Computed values

At the r2SCAN+SOC level, a hafnium substitutional on zirconium in ZrMnFeP2 in #119 (1 in 5) shows a density of states within about 0.4 eV of the Fermi level of 0.526 states/eV per atom. At the mTASK level, a two-dimensional structure of NbWS2Se2 in #12 (1 layer) (remark: doubtful) shows a work function of 5.56 eV. According to vdW-DF2, In2CuMnS4 in I-42m has a density of states within about 0.4 eV of the Fermi level of 0.356 states/eV per atom, a spin polarisation near the Fermi level of -54.18 % and a largest spin moment on one atom of 4.209 μB. At the HISS level, a lutetium substitutional on niobium in A15 Nb3Au (1 in 24) shows a density of states within about 0.4 eV of the Fermi level of 0.827 states/eV per atom. At the vdW-DF-C09 level, the (110) surface of Cs2PtF6 in Fm-3m (6.3 Å film) shows an ionization potential of 6.43 eV. At the PBEsol level, a neutral arsenic monovacancy (4-fold site) in Ca3Cu2Mn2As4 in #164 (33-atom cell) shows a density of states within about 0.4 eV of the Fermi level of 0.404 states/eV per atom, a net spin moment of the cell of 0.069 μB and a largest spin moment on one atom of 3.664 μB. At the PBEsol level, a neutral aluminum monovacancy in Ag3GaAl2 in #59 (24-atom cell, from the pure elements) (remark: doubtful) shows a defect formation energy of 0.76 eV. According to r2SCAN, Au2Cu(001) surface in #139 (22.9 Å film) has a mean distance to the nearest neighbour of 2.679 Å, a distance between the film's outermost nuclei of 20.87 Å and a shortest distance between two atoms of 2.659 Å. At the LDA level, a neutral oxygen interstitial defect in HfRh2Cu in #123 (32-atom cell) shows a density of states within about 0.4 eV of the Fermi level of 0.763 states/eV per atom. At the PBEsol level, the (11-20) surface of Ba2MgSn6 in P-3m1 (10.4 Å film) shows a calculated band gap of 0.00 eV. At the v2-sregTM level, a two-dimensional structure of YSiTe3 in #162 (3 layers) shows an ionization potential of 5.83 eV. At the HSE06 level, an iridium substitutional (site 3 of 3) in open-framework Si (Si24) (1 in 60) (remark: doubtful) shows a calculated widest gap near the Fermi level of 0.503 eV and a calculated gap between filled and empty levels of 0.503 eV. As measured, undoped Si (Si24, orthorhombic, Cmcm) has a band gap of 1.3 eV (direct, approximate value). According to SG4, a neutral tin monovacancy in HfSnS2 in #166 (36-atom cell) has a density of states within about 0.4 eV of the Fermi level of 0.404 states/eV per atom. At the LDA level, an aluminum substitutional on indium in InGa5S6 in #156 (1 in 4) (remark: doubtful: it includes the strain energy of another functional's geometry) shows a substitution energy of -1.14 eV. At the HSE06 level, the (10-10) surface of Zr3Co2Cu3 in P-62m (11.3 Å film) shows a density of states within about 0.2 eV of the Fermi level of 0.517 states/eV per atom. According to HISS, Zr4N5 in #12 has a density of states within about 0.4 eV of the Fermi level of 0.171 states/eV per atom. According to vdW-DF-cx, a neutral N vacancy (next to 1 Al, 3 In and 2 Sc) in ScInAlN3 in P2/m (48-atom cell, from the pure elements) (remark: doubtful: it includes the strain energy of another functional's geometry) has a defect formation energy of 2.59 eV. At the PBEsol level, a bismuth substitutional on tin in MoRh6Sn in #123 (1 in 4) shows a substitution energy of 1.25 eV. At the r2SCAN+rVV10 level, Bi4TeSeS in P21/m shows a calculated band gap of 0.00 eV. According to SOGGA, Hf3Rh2NiGa3 in P-62m (remark: doubtful: it includes the strain energy of another functional's geometry) has an energy of formation of -0.81 eV per atom. At the r2SCAN+D3(BJ) level, a neutral arsenic monovacancy in Y10Ga3As3 in #189 (32-atom cell) shows a density of states within about 0.4 eV of the Fermi level of 0.675 states/eV per atom. According to PBEsol, Ta4SnC2As in #187 has a density of states within about 0.2 eV of the Fermi level of 0.404 states/eV per atom, a shear modulus (Hill average) of 97.37 GPa, a Young's modulus (Hill average) of 251.8 GPa, an elastic constant C11 of 305.2 GPa, an elastic constant C12 of 102.4 GPa and an elastic constant C13 of 180.3 GPa. At the r2SCAN+rVV10 level, a neutral Si-on-Fe antisite in CaFe2SiP in I4mm (25-atom cell, from the pure elements) shows a defect formation energy of 1.14 eV. At the DD-RSH-CAM level, W2MoS4Se2 in P-6m2 shows a calculated widest gap near the Fermi level of 1.482 eV and a calculated gap between filled and empty levels of 1.482 eV.